Computed values

- tetragonal MgInAlSe$_4$ in I$\bar{4}$: r2SCAN+D3(BJ) (remark: doubtful: it includes the strain energy of another functional's geometry) ΔH$_f$ -1.04 eV atom⁻¹
- cubic Na$_2$PdH$_6$ in Fm$\bar{3}$m: r2SCAN+SOC (remark: doubtful: it includes the strain energy of another functional's geometry) ΔH$_f$ -0.25 eV atom⁻¹
- V2MoSi2 in P4/mbm: HSE06 (remark: doubtful: it includes the strain energy of another functional's geometry) ΔH$_f$ -0.51 eV atom⁻¹
- cubic TaOs$_2$In in Fm$\bar{3}$m: RPA@r2SCAN ΔH$_f$ -0.12 eV atom⁻¹
- monoclinic MgBePN$_3$ in Cm: LDA ΔH$_f$ -1.16 eV atom⁻¹
- hexagonal Nb$_2$NiAl$_3$ in P6$_3$/mmc: LDA ΔH$_f$ -0.53 eV atom⁻¹
- tetragonal Sr$_4$ZnAl in P4/mmm: SCAN+rVV10 ΔH$_f$ -0.12 eV atom⁻¹
- half-Heusler HfNiPb: RPA@r2SCAN ΔH$_f$ -0.36 eV atom⁻¹
- tetragonal ordered Sn$_{0.125}$Ge$_{0.875}$ in I$\bar{4}$2m: PBEsol ΔH$_f$ 0.02 eV atom⁻¹
- hexagonal YAg$_2$Al in P6$_3$/mmc: LAK (remark: doubtful: it includes the strain energy of another functional's geometry) ΔH$_f$ -0.18 eV atom⁻¹
- hexagonal Hf$_3$W$_3$Ge$_2$Si in P$\bar{6}$2m: PBEsol ΔH$_f$ -0.49 eV atom⁻¹
- Al4TiO8 in C2/m: r2SCAN+rVV10 ΔH$_f$ -3.34 eV atom⁻¹
- orthorhombic ordered Ga$_{0.75}$Al$_{0.25}$As in Amm2: LDA ΔH$_f$ -0.35 eV atom⁻¹
- CuFeSe2 in P-4m2: r2SCAN+rVV10 (remark: not the ground state) ΔH$_f$ -0.26 eV atom⁻¹
- cubic LiCuSe in F$\bar{4}$3m: r²SCAN ΔH$_f$ -0.77 eV atom⁻¹
- GaAl5Sb3As3 in P3m1: PBEsol ΔH$_f$ -0.21 eV atom⁻¹